Simulation summary

According to r²SCAN, Hf3ZrC3N (Pm-3m) (face: (3 1 1)) has a relative area of the {311} form in the equilibrium morphology of 0.0 %.